crystal & space group & method & remark & result \\
\hline
HgRhF6 & R-3, No. 148 & r2SCAN & the magnetic order is undecided & magnetization M 0.00 μB per atom \\
Ba4Fe3O8 & I4/mmm, No. 139 & r2SCAN+U & - & calculated minimum direct band gap 1.63 eV \\